Task: estimate the harmonic transition-state theory on RPBE//rev-vdW-DF2 result for the reaction Rh(hfac)(CO)2* → Rh(CO)2* + hfac* on Rh(211) precovered with 11.2 B per nm² (1.78 nm² cell, hfac: hexafluoroacetylacetonate) (remark: the surface itself rearranges; DFT didn't follow the whole path; may be too fast, as any rise to the separated fragments isn't counted).
Answer: log10 of the forward rate constant in s⁻¹ at 200 °C 7.4, log10 of the forward rate constant in s⁻¹ at 300 °C 8.4, log10 of the forward rate constant in s⁻¹ at 400 °C 9.2 and log10 of the reactive sticking coefficient at 300 °C -6.1

Task: estimate the harmonic transition-state theory on optB88-vdW//rev-vdW-DF2 result for the reaction Mo(CH2CHCH2)Cp(CO)2* → Mo(CH2CHCH2)(CO)2* + (Cp)* on Mo(110) precovered with 11.4 O per nm² (A = 1.75 nm²) (remark: the same calculation in rev-vdW-DF2 missed its lab check on clean surfaces' barriers; the layer rearranges into a higher form than its reference, and a lower one may exist; the layer has a lower arrangement that the search missed; a lower path may have been missed; only an estimate, as no saddle converged; may be too fast, as any rise to the separated fragments isn't counted; DFT didn't follow the whole path).
Answer: log10 of the forward rate constant in s⁻¹ at 200 °C -16.2, log10 of the forward rate constant in s⁻¹ at 300 °C -10.5 and log10 of the forward rate constant in s⁻¹ at 400 °C -6.6

Task: estimate the harmonic transition-state theory on RPBE//rev-vdW-DF2 result for the elementary step MoI4* → MoI3* + I* on tetragonal MoSi2(112) (Si termination) with N(CH3)2 pre-adsorbed at 4.0 per nm² (A = 1.24 nm²) (remark: it may split as it lands; the saddle has no imaginary mode on a rigid slab; the layer rearranges into a higher form than its reference, and a lower one may exist; may be too fast, as any rise to the separated fragments isn't counted; the reactant is unbound in this method, so this means little).
Answer: log10 of the forward rate constant in s⁻¹ at 200 °C -5.1, log10 of the forward rate constant in s⁻¹ at 300 °C -2.2 and log10 of the forward rate constant in s⁻¹ at 400 °C -0.1

Task: estimate the harmonic transition-state theory on r2SCAN+rVV10//rev-vdW-DF2 result for bond scission in adsorbed SiBrCH3 yielding SiCH3* + Br* on the Si/Ti-terminated (131) plane of the C54 polymorph of TiSi2 (Miller indices for a < b < c) (remark: the same calculation in rev-vdW-DF2 missed its lab check on barriers).
Answer: log10 of the forward rate constant in s⁻¹ at 200 °C 11.7, log10 of the forward rate constant in s⁻¹ at 300 °C 11.8, log10 of the forward rate constant in s⁻¹ at 400 °C 11.8 and log10 of the reverse rate constant in s⁻¹ at 300 °C, per site at unit coverages 1.8

Task: estimate the harmonic transition-state theory on RPBE//rev-vdW-DF2 result for *NH3 → *NH2 + *H on NH*-precovered Ir(211), 9.1 NH* nm⁻² (A = 1.09 nm²).
Answer: log10 of the forward rate constant in s⁻¹ at 200 °C -1.2, log10 of the forward rate constant in s⁻¹ at 300 °C 1.3, log10 of the forward rate constant in s⁻¹ at 400 °C 3.0 and log10 of the reactive sticking coefficient at 300 °C, neglecting site blocking by the layer -13.4

Q: What does harmonic transition-state theory on rev-vdW-DF2 give for CH2NH* → CH2N* + H* on Al/Ru-terminated RuAl(110) (remark: this method missed its lab check on barriers)?
A: The log10 of the forward rate constant in s⁻¹ at 200 °C is 7.6, the log10 of the forward rate constant in s⁻¹ at 300 °C is 8.6, the log10 of the forward rate constant in s⁻¹ at 400 °C is 9.3, the log10 of the reverse rate constant in s⁻¹ at 300 °C, per site at unit coverages is 2.7 and the log10 of the reactive sticking coefficient at 300 °C is 0.0.

Q: What does harmonic transition-state theory on optB88-vdW//rev-vdW-DF2 give for the reaction TiCl4* → TiCl3* + Cl* on Si/Ti-terminated Ti5Si3(0001) (remark: the same calculation in rev-vdW-DF2 missed its lab check on barriers; the program warned about an electronic state; it probably has a faster way to split)?
A: The log10 of the forward rate constant in s⁻¹ at 200 °C is 11.5, the log10 of the forward rate constant in s⁻¹ at 300 °C is 11.6, the log10 of the forward rate constant in s⁻¹ at 400 °C is 11.8, the log10 of the reverse rate constant in s⁻¹ at 300 °C, per site at unit coverages is -7.3 and the log10 of the reactive sticking coefficient at 300 °C is 0.0.

Q: What does harmonic transition-state theory on rev-vdW-DF2 give for the reaction SiH3CH3* → SiH2CH3* + H* on Si-terminated NbSi2(10-12) precovered with 13.7 Si per nm² (1.53 nm² cell) (remark: this method missed its lab check on clean surfaces' barriers; the layer has a lower arrangement that the search missed)?
A: The log10 of the forward rate constant in s⁻¹ at 200 °C is 5.1, the log10 of the forward rate constant in s⁻¹ at 300 °C is 6.2, the log10 of the forward rate constant in s⁻¹ at 400 °C is 7.0, the log10 of the reverse rate constant in s⁻¹ at 300 °C, per site at unit coverages is 0.1 and the log10 of the reactive sticking coefficient at 300 °C is -5.5.

Q: What does harmonic transition-state theory on RPBE//rev-vdW-DF2 give for the reaction Ru(Me-amd)2(CO)2* + O* → Ru(Me-amd)2(CO)* + CO2* on Ru(10-15) precovered with 5.9 O per nm² (1.69 nm² cell, Me-amd: N,N'-dimethylacetamidinate) (remark: the layer rearranges into a higher form than its reference, and a lower one may exist; the search may have missed a lower arrangement of the layer; the barrier may be too low, as DFT didn't follow the whole path; DFT didn't follow the whole path; may be too fast, as any rise to the separated fragments isn't counted)?
A: The log10 k_fwd (s⁻¹ per site, unit coverages) at 200 °C is -5.4, the log10 k_fwd (s⁻¹ per site, unit coverages) at 300 °C is -2.3 and the log10 k_fwd (s⁻¹ per site, unit coverages) at 400 °C is -0.1.

Q: What does harmonic transition-state theory on optB88-vdW//rev-vdW-DF2 give for the reaction Si2H6* → 2 SiH3* on Co/Si-terminated CoSi(100) precovered with 0.6 iPr-dad per nm² (1.56 nm² cell, iPr-dad: 1,4-diisopropyl-1,4-diazabutadiene) (remark: the same calculation in rev-vdW-DF2 missed its lab check on clean surfaces' barriers; it may split as it lands)?
A: The log10 of the forward rate constant in s⁻¹ at 200 °C is 5.4, the log10 of the forward rate constant in s⁻¹ at 300 °C is 6.6 and the log10 of the forward rate constant in s⁻¹ at 400 °C is 7.4.

Q: What does harmonic transition-state theory on rev-vdW-DF2 give for the reaction Zr(Cp)* → Zr* + (Cp)* on Al-terminated D023-ZrAl3(110) (remark: this method missed its lab check on barriers)?
A: The log10 of the forward rate constant in s⁻¹ at 200 °C is -13.9, the log10 of the forward rate constant in s⁻¹ at 300 °C is -9.3, the log10 of the forward rate constant in s⁻¹ at 400 °C is -6.0 and the log10 of the reverse rate constant in s⁻¹ at 300 °C, per site at unit coverages is 7.8.

Q: What does harmonic transition-state theory on RPBE//rev-vdW-DF2 give for the reaction Cu(hfac)(cod)* → Cu(CF3C(O)CC(CF3)O)(cod)* + H* on Al-terminated θ-CuAl2(001) precovered with 1.6 CH3CH(CH2)CH3 per nm² (1.83 nm² cell, cod: 1,5-cyclooctadiene, hfac: hexafluoroacetylacetonate) (remark: the surface itself rearranges; an adsorbed state may be short-lived; it may split as it lands; the layer has a lower arrangement that the search missed; the layer rearranges into a lower form than its reference; may be too fast, as any rise to the separated fragments isn't counted)?
A: The log10 of the forward rate constant in s⁻¹ at 200 °C is -5.8, the log10 of the forward rate constant in s⁻¹ at 300 °C is -2.4 and the log10 of the forward rate constant in s⁻¹ at 400 °C is 0.0.